DFT results

[r²SCAN+rVV10//rev-vdW-DF2] loss of one H atom from adsorbed CH₃C(CH₃)OH to the Ni(111) surface, leaving CH₃C(CH₃)O* and H* (remark: the same calculation in rev-vdW-DF2 missed its lab check): activation barrier from the adsorbed reactant = 0.79 eV
[RPBE//rev-vdW-DF2] decomposition of adsorbed Ru(C₂H₅)Cl(CO)₃ to adsorbed RuCl(CO)₃ and adsorbed C₂H₅ on the Ru(0001) surface (remark: a ligand is bound by another atom than usual; only an estimate, as no saddle converged): activation barrier from the adsorbed reactant = 1.45 eV
[RPBE//rev-vdW-DF2] dissociation of adsorbed W(CO) into adsorbed W and adsorbed CO on the Si-terminated (112) surface of tetragonal WSi₂ (remark: the top lies below the separated reactants or products): activation barrier from the adsorbed reactant = 1.46 eV
[RPBE//rev-vdW-DF2] decomposition of adsorbed CH₂NH₂ to adsorbed CH₂ and adsorbed NH₂ on the Ir(111) surface: activation barrier from the adsorbed reactant = 1.86 eV
[r²SCAN+rVV10//rev-vdW-DF2] decomposition of adsorbed CH₂CCCH to adsorbed CH₂CC and adsorbed CH on the Rh(211) surface (remark: the same calculation in rev-vdW-DF2 missed its lab check; the slab's lower magnetic state isn't used): activation barrier from the adsorbed reactant = 1.18 eV
[RPBE//rev-vdW-DF2] the reaction Al(C2H5)3* → Al(C2H5)2* + C2H5* on Al/Sc-terminated Al3Sc(111) precovered with 16.4 Al per nm², 1.16 nm² cell (remark: the surface itself rearranges; an adsorbed state may be short-lived): activation barrier from the adsorbed reactant = 0.27 eV
[optB88-vdW//rev-vdW-DF2] splitting of chemisorbed AlH₃F into adsorbed AlH₂F and a hydrogen adatom on Al-terminated RuAl(100) (remark: the same calculation in rev-vdW-DF2 missed its lab check): activation barrier from the adsorbed reactant = 0.93 eV
[optB88-vdW//rev-vdW-DF2] reaction Ni(dmap)2* → Ni(CH3N(CH3)CHCH(CH3)O)(dmap)* + H* on Ni/Si-terminated NiSi(111), dmap: 1-dimethylamino-2-propoxide (remark: the same calculation in rev-vdW-DF2 missed its lab check; the surface itself rearranges; DFT didn't follow the whole path): activation barrier from the adsorbed reactant = 1.93 eV, energy of the transition state relative to the gas-phase reactant = -0.86 eV
[r²SCAN+rVV10//rev-vdW-DF2] dissociation of adsorbed SiCl₂SiCl₃ into adsorbed SiCl₃ and SiCl₂ on the Si-terminated NbSi₂(101̄2) surface (remark: the same calculation in rev-vdW-DF2 missed its lab check; the saddle has no imaginary mode on a rigid slab): activation barrier from the adsorbed reactant = 0.42 eV
[r²SCAN+rVV10//rev-vdW-DF2] the reaction CH3CH2CH2C* → CH3CH2CHC* + H* on Al-terminated Al3Ti(110) (remark: the same calculation in rev-vdW-DF2 missed its lab check): activation barrier from the adsorbed reactant = 0.56 eV
[r²SCAN+rVV10//rev-vdW-DF2] reaction Zr(N(CH3)2)2* → Zr(N(CH3)2)* + N(CH3)2* on Si-terminated ZrSi2(021) (axes c < a < b) (remark: the same calculation in rev-vdW-DF2 missed its lab check): activation barrier from the adsorbed reactant = 0.97 eV
[RPBE//rev-vdW-DF2] splitting of chemisorbed Mo(OH) into adsorbed MoO and a hydrogen adatom on Si-terminated Mo₅Si₃(110) (remark: the barrier may be too low, as DFT didn't follow the whole path): activation barrier from the adsorbed reactant = 1.15 eV